Calculations on the reaction C2F3O2* + H2 → CF3COOH + H* at a full inhibitor layer of CF3COOH (bound by CF3COOH + OH* → C2O2F3* + H2O; 0.7 per nm²) on methylated amorphous SiO$_2$ with 2.8 Si-CH$_3$/nm² and 1.4 OH/nm² (model of SiOCH) (10 Pa gas pressure, 1.45 nm² cell) with transition-state theory on ωB97M-V//r²SCAN+rVV10 (remark: r2SCAN+rVV10 missed its lab check on layers' densities and losses; one patch of a glass that a learned potential made; the slab may have a lower form) yield a log10 of the net rate per site in s⁻¹ at 150 °C, ignoring competing reactions of -21.7, a log10 of the net rate per site in s⁻¹ at 250 °C, ignoring competing reactions of -17.2, a log10 of the net rate per site in s⁻¹ at 350 °C, ignoring competing reactions of -14.1 and a log10 of the net rate per site in s⁻¹ at 450 °C, ignoring competing reactions of -11.9.
With transition-state theory on r²SCAN+rVV10, we obtain for the reaction O-H* + HfCl4 → O-HfCl3* + HCl at a full inhibitor layer of trimethoxy(propyl)silane (bound by Si(nPr)(OMe)3 + H* → SiC5H13O2* + CH4O; 2.5 per nm²), less one molecule per cell, on amorphous HfO$_2$ film surface with an areal OH density of 6.7/nm² (10 Pa gas pressure, 1.19 nm² cell) (remark: not checked against measurements; one patch of a glass that a learned potential made; with estimated vibrations) a log10 of the net rate per site in s⁻¹ at 150 °C, ignoring competing reactions of 4.1, a log10 of the net rate per site in s⁻¹ at 250 °C, ignoring competing reactions of 4.1 and a log10 of the net rate per site in s⁻¹ at 350 °C, ignoring competing reactions of 4.1.
Calculations on the reaction [C5H7O2]* + AlMe2(OiPr) → Me* + [C5H7O2]AlMe(OiPr)* (AlMe2(OiPr) = isopropoxodimethylaluminium) at a full inhibitor layer of acetylacetone (enol) (bound by Hacac + OH* → C5H7O2* + H2O; 3.6 per nm²) on amorphous Al$_2$O$_3$ film surface with an areal OH density of 7.2/nm² (10 Pa gas pressure, 1.11 nm² cell) with transition-state theory on HSE06-D3(BJ)//r²SCAN+rVV10 (remark: not checked against measurements; a higher saddle may lie on the way; a product has no bond to the surface, and might desorb; an unconfirmed saddle; one patch of a glass that a learned potential made; the slab has a lower form; with estimated vibrations) yield a log10 of the net rate per site in s⁻¹ at 150 °C, ignoring competing reactions of -15.7, a log10 of the net rate per site in s⁻¹ at 250 °C, ignoring competing reactions of -12.6 and a log10 of the net rate per site in s⁻¹ at 350 °C, ignoring competing reactions of -11.3.
With transition-state theory on optB88-vdW//r²SCAN+rVV10, we obtain for the reaction CF3COOH → O2CCF3* + H* (opening one of the surface's Si-N bonds) on amorphous Si$_3$N$_4$ film surface with NH$_2$ and NH site densities of 4.3 and 4.3 nm⁻², respectively (10 Pa gas pressure, 1.16 nm² cell) (remark: r2SCAN+rVV10 missed its lab check on sticking probabilities; its edge-sharing tetrahedra may be unusually reactive; one patch of a glass that a learned potential made; the product can fall back, so it assumes a further step that takes 1 s; the slab has a lower form; with estimated vibrations) a log10 of the net rate per site in s⁻¹ at 150 °C, ignoring competing reactions of 3.7, a log10 of the net rate per site in s⁻¹ at 250 °C, ignoring competing reactions of 0.5, a log10 of the net rate per site in s⁻¹ at 350 °C, ignoring competing reactions of -1.8 and a log10 of the net rate per site in s⁻¹ at 450 °C, ignoring competing reactions of -3.4.
With transition-state theory on rev-vdW-DF2//r²SCAN+rVV10, we obtain for the reaction HfCp(NMe2)3 → C11H22HfN3* + H* (by C-H scission; HfCp(NMe2)3 = (cyclopentadienyl)tris(dimethylamido)hafnium) at a full inhibitor layer of methanethiol (bound by MeSH → CH3S* + ½ H2; 6.3 per nm²), less one molecule per cell, on clean Ru(0001) surface (10 Pa gas pressure, 1.57 nm² cell) (remark: not checked against measurements; assumes that the H is carried off; the inhibitors move aside, over an unknown barrier; with estimated vibrations) a log10 of the net rate per site in s⁻¹ at 150 °C, ignoring competing reactions of -7.8, a log10 of the net rate per site in s⁻¹ at 250 °C, ignoring competing reactions of -7.6 and a log10 of the net rate per site in s⁻¹ at 350 °C, ignoring competing reactions of -7.5.
Calculations on the reaction Ru(EtCp)(dmpd) → Ru(EtCp)* + dmpd* (Ru(EtCp)(dmpd) = (2,4-dimethylpentadienyl)(ethylcyclopentadienyl)ruthenium) at a full inhibitor layer of acetic acid (bound by AcOH → C2H3O2* + ½ H2; 5.6 per nm²) on bare TiN(100) (1.78 nm² cell, gas at 10 Pa) with transition-state theory on rev-vdW-DF2//r²SCAN+rVV10 (remark: not checked against measurements; from a constrained structure, not a true saddle; its electronic state is in doubt; the final products' energy is unknown; with estimated vibrations) yield a log10 of the net rate per site in s⁻¹ at 150 °C, ignoring competing reactions of -85.4, a log10 of the net rate per site in s⁻¹ at 250 °C, ignoring competing reactions of -69.4 and a log10 of the net rate per site in s⁻¹ at 350 °C, ignoring competing reactions of -58.5.
Calculations on the reaction HfCp(NMe2)3 → C11H22HfN3* + H* (by C-H scission; HfCp(NMe2)3 = (cyclopentadienyl)tris(dimethylamido)hafnium) at a full inhibitor layer of butylphosphonic acid (bound by BuPO3H2 → PC4H10O3* + ½ H2; 5.4 per nm²), less one molecule per cell, on bare W(110) (1.48 nm² cell, gas at 10 Pa) with transition-state theory on optB88-vdW//r²SCAN+rVV10 (remark: not checked against measurements; from a constrained structure, not a true saddle; the final products' energy is unknown; the reference layer relaxed to a lower form; with estimated vibrations) yield a log10 of the net rate per site in s⁻¹ at 150 °C, ignoring competing reactions of -70.1, a log10 of the net rate per site in s⁻¹ at 250 °C, ignoring competing reactions of -58.1 and a log10 of the net rate per site in s⁻¹ at 350 °C, ignoring competing reactions of -49.9.